Simulation summary

Compound & Symmetry & Functional & Result \\
\hline
EuB2C2 & I4/mcm & HSE06 hybrid DFT & calculated least direct gap 0.42 eV \\
KCd2P3O10 & P21/m & r2SCAN meta-GGA & calculated least direct gap 4.27 eV \\
HgAgSI & P212121, orthorhombic & HSE06 hybrid DFT & calculated least direct gap 2.47 eV; calculated band gap with spin-orbit coupling 2.37 eV; calculated least direct gap with spin-orbit coupling 2.37 eV \\
TiAg2Na2S4 & I-42m, tetragonal & HSE06 hybrid DFT & calculated least direct gap 2.84 eV; calculated band gap with spin-orbit coupling 2.71 eV \\